Computed values

Cu2CdI4 (Fmm2); HSE; average electron effective mass 0.27 mₑ
AlAuScLi (#216); TASK; average electron effective mass 0.98 mₑ
Ga2S2Te (#9); HSEsol; average electron effective mass 0.26 mₑ
Ag2InBSe4 (I-4); LDA; average electron effective mass 0.07 mₑ
zinc metavanadate (ZnV2O6) (#38); GGA-PBEsol; average electron effective mass 1.55 mₑ
Sr4Al2Ge2AsP (Pm); r²SCAN; average electron effective mass 0.43 mₑ
Mg2CdZnO4 (I-42m); optB86b-vdW; average electron effective mass 0.24 mₑ
Mg7HgS2Te6 (Pm); r²SCAN; average electron effective mass 0.20 mₑ
SnAg2SSe2 (#36); r²SCAN (remark: doubtful: the gap is so narrow that the bands may be inverted); average electron effective mass 0.07 mₑ
SnPbSSe (#6); GAM; average electron effective mass 0.21 mₑ
W3TeO12 (#148); r²SCAN (remark: doubtful); average electron effective mass 0.72 mₑ
Hf3Ca2O8 (#12); GGA-PBEsol; average electron effective mass 0.94 mₑ
beta-silyl rubidium; LDA; average electron effective mass 0.63 mₑ
SbSeCl (R-3m), sheet, 5 layers; PBEsol+D3(BJ); average electron effective mass 0.18 mₑ
Al2BP2As (I-4m2); optB86b-vdW; average electron effective mass 0.33 mₑ
CdAt2 (#166), 2D sheet, 2L; r2SCAN+rVV10 (remark: doubtful); average electron effective mass 0.17 mₑ
Li3PS3O (#8); HSE; average electron effective mass 0.71 mₑ
caesium silver iron chloride double perovskite; r2SCAN+rVV10 (remark: not the ground state; doubtful); average electron effective mass 7.70 mₑ
HgSnS2 (#166); r²SCAN; average electron effective mass 0.27 mₑ
Sc3BiS6 (P21/m); r²SCAN; average electron effective mass 1.20 mₑ
ZrAg2Sr2Se4S (#8); r²SCAN; average electron effective mass 0.48 mₑ
SnSSe (#186), 2D sheet, 3L; LAK; average electron effective mass 0.35 mₑ
RhTeCl (#12), 2D sheet, 2L; rVV10; average electron effective mass 0.44 mₑ
SrH2S2 (#164), 2D sheet, 4L; r2SCAN+D3(BJ); average electron effective mass 0.66 mₑ